compound; space group; theory; energy of the lowest plasmon for the best-conducting or the mean polarisation [eV]
K2Na6Ni3Ga4; P-3m1; r2SCAN+rVV10, for the best-conducting or the mean polarisation; 5.62